Computed values

formula & symmetry & system & method & remark & result & experimental value \\
\hline
CaCd2O4Sn & Pm, #6 & - & MACE-MPA-0+D3(BJ) (machine-learned potential) & - & V/N 17 Å³ per atom & - \\
S2Se3SnTeZn5 & Cm, #8 & - & GGA-PBEsol & - & density 5.960 g/cm3; mean nearest-neighbor separation 2.478 Å; cell length a 12.70 Å; length of lattice vector b 3.648 Å; c lattice constant 11.96 Å; β angle of the conventional unit cell 118.4 ° & - \\
NbPt2 & Immm, #71 & - & SevenNet-0 (machine-learned potential) & - & E_f -0.7 eV atom⁻¹ & - \\
AlFeSi2 & Cmcm, #63 & +1.5% uniaxial strain parallel to [001] & PET-OMat-S (machine-learned potential) & - & V/N 13 Å³ per atom & - \\
AgInTe2 (silver indium telluride) & Pmc21, #26 & - & r²SCAN & - & optical absorption threshold at 10 per micron 1.950 eV; reflectance (589 nm) 29.67 %; index of refraction at 589 nm 3.276; optical extinction coefficient at a wavelength of 589 nm 0.589; index of refraction at 193 nm 1.395; optical extinction coefficient at a wavelength of 193 nm 2.058 & AgInTe2 (chalcopyrite, I-42d): refractive index 3.4 \\
Cd3Zn5S6Te2 & P3m1 & - & PET-OMAD-S (machine-learned potential) & - & Voigt–Reuss–Hill shear modulus 17.38 GPa; Young's modulus (Voigt–Reuss–Hill average) 47.57 GPa; C11 89.09 GPa; C12 46.61 GPa; C13 41.42 GPa; C33 107.8 GPa & - \\
PtN2 & Pa-3 & -1% biaxial strain in the (111) plane & r²SCAN+rVV10 & - & hole effective mass m_h* harmonically averaged over directions 0.272 m0; ΔE vs. the undeformed cell 3.322 meV/atom; mean in-plane stress σ_∥ (positive = tensile) -5.622 GPa & - \\
MgZr2ScRu2 & I4mm & - & TPSS & - & density of states within about 0.4 eV of the Fermi energy 0.650 states/eV per atom & - \\
Fe2Ni & Immm, #71 & - & r²SCAN & doubtful: it relaxed to a cell whose proportions differ from the given one's by over 8% & total magnetic moment per atom 2.2 μB per atom & - \\
MgMnSe2 & P-4m2, #115 & at 6 GPa & TPSSh & - & theoretical band gap 1.6 eV & - \\
CaCoF5 & Immm, #71 & - & r²SCAN & - & E_f -3.0 eV atom⁻¹ & - \\
Hf2InP & P63/mmc, #194 & (0001) in-plane biaxial strain of +1.5% & PET-OMAD-S (machine-learned potential) & - & V/N 20 Å³ per atom & - \\
Pt7Si & Fm-3m, #225 & - & GGA-PBEsol & - & density 19.55 g/cm3; mean nearest-neighbor separation 2.756 Å; cell length a 7.794 Å; avg. NN distance at the Pt site (12 neighbors) 2.756 Å & - \\
BaHfS4 & C2/c & - & GGA-PBEsol & doubtful & hole effective mass m_h* harmonically averaged over directions 1.132 m0 & - \\
C26H10N4S4 & P-1 & - & vdW-DF-cx & - & theoretical band gap 0.5 eV & - \\
Ga5Ni2RhRu2 & R-3m, #166 & +0.5% uniaxial strain parallel to [0001] & PET-OMat-S (machine-learned potential) & - & V/N 13 Å³ per atom & - \\
GaO4ScZn & R3m, #160 & (0001) in-plane biaxial strain of +2.4% & r²SCAN & - & V/N 12 Å³ per atom & - \\
Co4InNi & P-6m2, #187 & - & r²SCAN+rVV10 & - & C13 103.1 GPa; C33 293.7 GPa; C44 84.09 GPa; maximum local spin moment 2.058 Bohr magnetons; orbital magnetic moment μ_L of the most magnetic species 0.081 Bohr magnetons; VRH Poisson's ratio 0.290 & - \\
Bi2P2ScTi3 & P3m1, #156 & P3m1 configuration, 26% heteroatomic pairs & PET-OMAD-S (machine-learned potential) & - & V/N 19 Å³ per atom & - \\
Cd4S3Te3Zn2 & Cm, #8 & (001) in-plane biaxial strain of -0.5% & r²SCAN & - & theoretical band gap 0.5 eV & - \\
tetragonal WO3 & P4/ncc & +3.6% uniaxial strain along [100] & GGA-PBEsol & - & theoretical direct gap E_g,dir 0.465 eV & unstrained WO3 (P21/c): smallest direct gap 3.5 eV (direct optical gap, photoelectrochemical) \\
1T-hafnium diselenide & P-3m1, #164 & +1.5% uniaxial strain parallel to [0001] & MN12-SX & - & theoretical band gap 1.3 eV & HfSe2 (P-3m1): band gap 1.13 eV (n-type) \\
Al6Te2Se3S & P3m1 & +2% biaxial strain in the (0001) plane & PET-OMAD-S+D3(BJ) (machine-learned potential) & - & ΔE vs. the undeformed cell 6.127 meV/atom; mean in-plane stress σ_∥ (positive = tensile) 1.897 GPa & - \\
SiSm2Zn & P4/mmm, #123 & - & rVV10+U & doubtful & density of states within about 0.2 eV of the Fermi energy 0.661 states/eV per atom & - \\